DFT results

1. wurtzite ZnO co-doped with Na (16.7% of cation sites) and Al (16.7% of cation sites), stress-free, one quasi-random Zn32Na8Al8O48 cell, single domain: PBEsol (remark: not checked against measurements; the gap is narrow, which makes responses unsure) elastic constant C11 166 GPa, elastic constant C12 95 GPa, elastic constant C13 83 GPa, elastic constant C33 158 GPa, elastic constant C44 35 GPa
2. Pca2_1 ZrO₂:(La,Ga) with 3.12% La and 3.12% Ga on the cation sublattice and 1.56% charge-compensating V_O on the O sublattice, stress-free, one quasi-random Zr30LaGaO63 cell, single domain, axis 1 the long one and 3 along the polarization as counted from fluorite: LDA (remark: not checked against measurements) elastic constant C11 363 GPa, elastic constant C22 342 GPa, elastic constant C33 329 GPa, elastic constant C23 109 GPa, elastic constant C13 111 GPa, elastic constant C12 146 GPa
3. wurtzite GaN with B on 8.33% of the cation sites, (0001) film at -2% biaxial strain, one quasi-random Ga44B4N48 cell, single domain: PBEsol (remark: not checked against measurements) elastic constant C11 401 GPa, elastic constant C12 164 GPa, elastic constant C13 106 GPa, elastic constant C33 434 GPa, elastic constant C44 95 GPa
4. wurtzite AlN co-doped with Mg (16.7% of cation sites) and Ta (8.33% of cation sites), (0001) film at 0% biaxial strain, one quasi-random Al36Mg8Ta4N48 cell, single domain: LDA (remark: not checked against measurements) elastic constant C11 331 GPa, elastic constant C12 138 GPa, elastic constant C13 118 GPa, elastic constant C33 270 GPa, elastic constant C44 99 GPa
5. Sr-doped wurtzite ZnO with Sr on 8.33% of cation sites, stress-free, one quasi-random Zn44Sr4O48 cell, single domain: r2SCAN (remark: not checked against measurements) elastic constant C11 188 GPa, elastic constant C12 118 GPa, elastic constant C13 106 GPa, elastic constant C33 191 GPa, elastic constant C44 35 GPa
6. Pca2_1 ZrO₂:(Ga,Sc) with 3.12% Ga and 3.12% Sc on the cation sublattice and 1.56% charge-compensating V_O on the O sublattice, stress-free, one quasi-random Zr30GaScO63 cell, single domain, axis 1 the long one and 3 along the polarization as counted from fluorite: LDA (remark: not checked against measurements) elastic constant C11 369 GPa, elastic constant C22 389 GPa, elastic constant C33 383 GPa, elastic constant C23 135 GPa, elastic constant C13 124 GPa, elastic constant C12 158 GPa
7. polar orthorhombic (Pca21) HfO2 with Al on 6.25% of the cation sites and Ta on 6.25% of the cation sites, stress-free, one quasi-random Hf28Al2Ta2O64 cell, single domain, axis 1 the long one and 3 along the polarization as counted from fluorite: LDA (remark: not checked against measurements) elastic constant C11 389 GPa, elastic constant C22 408 GPa, elastic constant C33 403 GPa, elastic constant C23 138 GPa, elastic constant C13 118 GPa, elastic constant C12 152 GPa
8. polar orthorhombic (Pca21) ZrO2 with La on 6.25% of the cation sites and compensating vacancies on 1.56% of the O sites, with the dopants filling adjacent cation planes in turn, normal to the polar phase's c axis, stress-free, Zr30La2O63 cell, single domain, axis 1 the long one and 3 along the polarization as counted from fluorite: r2SCAN (remark: not checked against measurements) elastic constant C11 321 GPa, elastic constant C22 351 GPa, elastic constant C33 340 GPa, elastic constant C23 109 GPa, elastic constant C13 98 GPa, elastic constant C12 126 GPa
9. HfO₂:Co (Pca2₁, 3.12% cation-site substitution, 1.56% of O sites vacant for charge balance), stress-free, one quasi-random Hf31CoO63 cell, single domain, axis 1 the long one and 3 along the polarization as counted from fluorite: r2SCAN (remark: not checked against measurements) elastic constant C11 368 GPa, elastic constant C22 398 GPa, elastic constant C33 401 GPa, elastic constant C23 129 GPa, elastic constant C13 108 GPa, elastic constant C12 138 GPa
10. Mg-doped wurtzite ZnO with Mg on 50% of cation sites, (0001) film at 0% biaxial strain, one quasi-random Zn24Mg24O48 cell, single domain: LDA (remark: not checked against measurements) elastic constant C11 210 GPa, elastic constant C12 123 GPa, elastic constant C13 111 GPa, elastic constant C33 188 GPa, elastic constant C44 45 GPa
11. wurtzite AlN with Zn on 6.25% of the cation sites and W on 2.08% of the cation sites, stress-free, one quasi-random Al44Zn3WN48 cell, single domain: HSE06 (remark: not checked against measurements) elastic constant C11 386 GPa, elastic constant C12 139 GPa, elastic constant C13 109 GPa, elastic constant C33 347 GPa, elastic constant C44 114 GPa
12. Ce-doped polar orthorhombic Hf₀.₅Zr₀.₅O₂ (Pca2₁) with Ce on 12.5% of cation sites, (111) film at +2% biaxial strain, one quasi-random Hf14Zr14Ce4O64 cell, single domain, axis 1 the long one and 3 along the polarization as counted from fluorite: r2SCAN (remark: not checked against measurements) elastic constant C11 247 GPa, elastic constant C22 361 GPa, elastic constant C33 359 GPa, elastic constant C23 115 GPa, elastic constant C13 67 GPa, elastic constant C12 91 GPa
13. Ce-doped polar orthorhombic ZrO₂ (Pca2₁) with Ce on 12.5% of cation sites, (001) film at +2% biaxial strain, one quasi-random Zr28Ce4O64 cell, single domain, axis 1 the long one and 3 along the polarization as counted from fluorite: LDA (remark: not checked against measurements) elastic constant C11 293 GPa, elastic constant C22 361 GPa, elastic constant C33 331 GPa, elastic constant C23 123 GPa, elastic constant C13 103 GPa, elastic constant C12 107 GPa
14. Lu-doped wurtzite AlN with Lu on 8.33% of cation sites, (0001) film at -2% biaxial strain, one quasi-random Al44Lu4N48 cell, single domain: r2SCAN (remark: not checked against measurements) elastic constant C11 398 GPa, elastic constant C12 164 GPa, elastic constant C13 120 GPa, elastic constant C33 381 GPa, elastic constant C44 103 GPa
15. Gd-doped wurtzite AlN with Gd on 16.7% of cation sites, (0001) film at +2% biaxial strain, one quasi-random Al40Gd8N48 cell, single domain: r2SCAN+rVV10 (remark: not checked against measurements) elastic constant C11 289 GPa, elastic constant C12 116 GPa, elastic constant C13 109 GPa, elastic constant C33 269 GPa, elastic constant C44 101 GPa
16. Al/V co-substituted Pca2₁ HfO₂ (Al on 3.12% of cation sites, V on 3.12% of cation sites), stress-free, one quasi-random Hf30AlVO64 cell, single domain, axis 1 the long one and 3 along the polarization as counted from fluorite: r2SCAN+rVV10 (remark: not checked against measurements) elastic constant C11 332 GPa, elastic constant C22 393 GPa, elastic constant C33 397 GPa, elastic constant C23 128 GPa, elastic constant C13 97 GPa, elastic constant C12 125 GPa